compound	symmetry	system	method	net spin magnetisation per cell [μ_B]	largest single-site spin moment (m<sub>max</sub>) [μ_B]
Al<sub>5</sub>GaN<sub>6</sub>	Cm, No. 8	point defect C<sub>N</sub> (site 2 of 6), sublattice concentration 1/18	r2SCAN+D3(BJ)-ATM	1	0.360